Simulation summary

1. Ga3PdNi2Mg3 in No. 174: LDA (remark: doubtful: it includes the strain energy of another functional's geometry) mixing energy relative to MgPdGa and MgNiGa in the P-62m structure -11.14 meV atom⁻¹